r²SCAN run on cubic neodymium osmium germanide Nd3Os4Ge13 (Pm-3n, no. 223), (1 1 1)-oriented surface finished: surface formation energy = 1.4 J m⁻²
r²SCAN run on triclinic cesium indium tantalum fluoride Cs5InTa6F36 (P1, no. 1) finished: formation enthalpy = -3.5 eV/atom
r²SCAN run on tetragonal copper germanide Cu4Ge (I4/m, no. 87) finished: magnetic moment per atom = 0.0 Bohr magnetons per atom
PBEsol run on orthorhombic Al3 Ir8 Li3 Sn5 Ta8 (Pmm2, no. 25), (1 0 1)-oriented surface (remark: may be polar) finished: surface formation energy = 2.1 J m⁻²
r²SCAN run on tetragonal molybdenum antimonide Mo3Sb (P4/nmm, no. 129), (0 0 1)-oriented surface finished: surface formation energy = 0.1 J m⁻²
r²SCAN run on BaCuTeF (P4/nmm) finished: formation enthalpy = -2.1 eV/atom
r²SCAN run on hexagonal ZrRuAs finished: formation enthalpy = -0.9 eV/atom
r²SCAN run on PbHf2O5 (P21/c) finished: formation enthalpy = -3.1 eV/atom